ZrTiSe2Te2 [P3m1], +1% uniaxial strain along [11-20] by r²SCAN+D3(BJ) -> mean transverse normal strain -0.223 %
KHBr2 [R-3m], -3.6% strain applied along the [1-100] axis by DFT-HSE06 -> mean transverse normal strain 1.278 %
In3Sc4N7 [R3m], -3% strain applied along the [0001] axis by DFT-r2SCAN -> mean transverse normal strain 0.625 %
SnHfSe2Te2 [P-3m1], -2.4% strain applied along the [0001] axis by r²SCAN+D3(BJ) -> mean transverse normal strain 0.290 %
AlGa2N3 [I-4m2], -1.6% strain applied along the [110] axis by DFT-r2SCAN -> mean transverse normal strain 0.573 %
delafossite CuAlO2 [R-3m], +0.8% uniaxial strain along [11-20] by DFT-r2SCAN -> mean transverse normal strain -0.135 %
SnTiZrS6 [P3m1], -2% strain applied along the [11-20] axis by r²SCAN+D3(BJ) -> mean transverse normal strain 0.410 %
ordered CdBeS1.5Se0.5 [R3m], -0.5% strain applied along the [1-100] axis by DFT-r2SCAN -> mean transverse normal strain 0.143 %
Na2SnTeO6 [R3], +2% uniaxial strain along [0001] by DFT-r2SCAN -> mean transverse normal strain -0.165 %
CaRhNiSi2 [I-4m2], -1.2% uniaxial strain along [110] by DFT-r2SCAN -> mean transverse normal strain 0.343 %
GeSi5 [I-4m2], -2.4% strain applied along the [001] axis by DFT-r2SCAN -> mean transverse normal strain 0.668 %
CuNa4KO2Se [P4/mmm], +1.5% strain applied along the [001] axis by DFT-r2SCAN -> mean transverse normal strain -0.304 %
Pt2TaS3Se3 [P3m1], -0.8% strain applied along the [1-100] axis by r²SCAN+D3(BJ) -> mean transverse normal strain 0.319 %
ordered Na0.5Li0.5BeSb [P-3m1], +3.6% strain applied along the [11-20] axis by DFT-PBEsol -> mean transverse normal strain -0.856 %
AlAuZr [P6_3/mmc], -1.5% strain applied along the [11-20] axis by DFT-r2SCAN -> mean transverse normal strain 0.568 %
HfZrTiS6 [P3m1], -1.5% uniaxial strain along [11-20] by rVV10 -> mean transverse normal strain 0.298 %
CaIn2PbBr6 [R3], -3% uniaxial strain along [0001] by DFT-r2SCAN -> mean transverse normal strain 0.896 %
TaScO4 [I-4m2], -2.25% strain applied along the [001] axis by DFT-r2SCAN -> mean transverse normal strain 0.556 %
LiNbO3-type TiMgO3, -0.5% strain applied along the [0001] axis by DFT-r2SCAN -> mean transverse normal strain 0.110 %
Pd3ScMg2 [P4/mmm], +1.5% strain applied along the [110] axis by DFT-r2SCAN -> mean transverse normal strain -0.462 %
W3Se2Te4 [P-6m2], -0.8% strain applied along the [0001] axis by r²SCAN+rVV10 -> mean transverse normal strain 0.042 %
CrVMoTaC2 [P4mm], +2% strain applied along the [110] axis by DFT-r2SCAN -> mean transverse normal strain -0.340 %
wurtzite BP, -1.2% strain applied along the [0001] axis by DFT-r2SCAN -> mean transverse normal strain 0.051 %
hexagonal-diamond Ge [P63/mmc], +3% uniaxial strain along [1-100] by DFT-r2SCAN -> mean transverse normal strain -0.466 %